DFT results

With r²SCAN, we obtain for Sr3Ca5Ni [P3m1, no. 156] a net spin moment of 0.03 Bohr magnetons per atom.

With PBE, we obtain for Ba3In2O5Cl2 [I4/mmm, no. 139] a net spin moment of 0.00 Bohr magnetons per atom.

With optB86b-vdW, we obtain for LaTe3 [Cmcm, no. 63] a net spin moment of 0.00 Bohr magnetons per atom.

With r²SCAN, we obtain for ordered Rb0.5Na0.5FeO2 [I-4, no. 82] a net spin moment of 0.00 Bohr magnetons per atom.

Calculations on CsCaCl3 [R-3m, no. 166] with r2SCAN+rVV10 yield a net spin moment of 0.00 Bohr magnetons per atom.

With r2SCAN+D4, we obtain for P4S12 [P1, no. 1] a net spin moment of 0.00 Bohr magnetons per atom.

With r2SCAN+rVV10, we obtain for YSI [Pmmn] a net spin moment of 0.00 Bohr magnetons per atom.

With r²SCAN, we obtain for KMo4S8 [P-6m2, no. 187] a net spin moment of 0.00 Bohr magnetons per atom.

With r²SCAN, we obtain for AcAu2 [I4_1/amd, no. 141] a net spin moment of 0.00 Bohr magnetons per atom.

Calculations on HgTa2O6 [Cmc2_1, no. 36] with PBE yield a net spin moment of 0.00 Bohr magnetons per atom.

Calculations on MnCoNi3Ga4 [P4/mmm, no. 123] with r²SCAN (remark: the magnetic order is undecided) yield a net spin moment of 0.56 Bohr magnetons per atom.

Calculations on BeSe [P4/nmm] with rev-vdW-DF2 yield a net spin moment of 0.00 Bohr magnetons per atom.

With r2SCAN+rVV10, we obtain for Ta5WTe2 [Pmma, no. 51] a net spin moment of 0.00 Bohr magnetons per atom.

With r2SCAN+rVV10, we obtain for Cs3SbO3 [P213] a net spin moment of 0.00 Bohr magnetons per atom.

With r2SCAN+rVV10, we obtain for Ba2Mn3As3F [R-3m] a net spin moment of 0.00 Bohr magnetons per atom.

With r²SCAN, we obtain for CsLuSe2 [R-3m, no. 166] a net spin moment of 0.00 Bohr magnetons per atom.

With r²SCAN, we obtain for NiPd2F6 [P4_2/mnm, no. 136] a net spin moment of 0.00 Bohr magnetons per atom.

Calculations on ErOsSi [Pnma] with PBE (remark: 4f moments left out) yield a net spin moment of 0.00 Bohr magnetons per atom.

With HSE06+D3, we obtain for BiO2 [C2/c, no. 15] a net spin moment of 0.00 Bohr magnetons per atom.

With r²SCAN, we obtain for Cs2Zn3Se4 [Ibam, no. 72] a net spin moment of 0.00 Bohr magnetons per atom.

With PBE, we obtain for Sc2O3 [Immm, no. 71] a net spin moment of 0.00 Bohr magnetons per atom.

Calculations on KPt4B4 [I4/m, no. 87] with r²SCAN yield a net spin moment of 0.00 Bohr magnetons per atom.

With r²SCAN, we obtain for Cs2Sb2O5 [P4/nmm, no. 129] a net spin moment of 0.00 Bohr magnetons per atom.

Calculations on La2NiCoO6 [R-3, no. 148] with r²SCAN yield a net spin moment of 0.30 Bohr magnetons per atom.